diamond cubic Si (Fd-3m), Mo on Si's site, charge -1, spin 1/2, about D2d symmetry, nucleus: Si with 4 Si at 2.35 to 2.36 Å, 3.87 Å from the atom with the most spin, mean of 8 alike by HSE06 => net spin on the atom (in its Voronoi cell) 0.002 electrons, net p spin on the atom (in its PAW sphere) 0.002 electrons
low-cristobalite SiO2 (101) facet terminated by single silanols at 4.9/nm², C atom (in C2H5Al; bonded to 2 H and Al) of the adsorbed product of the step O-AlMe2* + H → O-AlMe(CH2)* + H2 (earlier: AlMe3 monomer binds at O-H and loses Me as CH4), coverage 0.61 per nm² by HSE06 ΔSCF on r2SCAN+rVV10 geometries (remark: its lab check passed, but had no case like this; the product may have lower forms; less sure, as electrons probably drifted into a level that the hole pulls down; about the mean of a spin-split line) => core-level C 1s binding energy (from the vacuum level of the adsorbate-free surface, calibrated to one measured line) 289.91 eV
w-Al0.75Sc0.25N with mutually compensating cation and nitrogen vacancies (2.08% and 2.08% of the respective sublattices), stress-free, one quasi-random Al35Sc12N47 cell by r2SCAN+rVV10 => density 3.298 g/cm³, effective polar phonon frequency (perpendicular to c) 615 cm-1, effective polar phonon frequency (along c) 480 cm-1
wurtzite AlN with Gd on 8.33% of the cation sites, stress-free, one quasi-random Al44Gd4N48 cell, single domain by HSE06 (remark: not checked against measurements) => elastic constant C11 354 GPa, elastic constant C12 139 GPa, elastic constant C13 116 GPa, elastic constant C33 331 GPa, elastic constant C44 107 GPa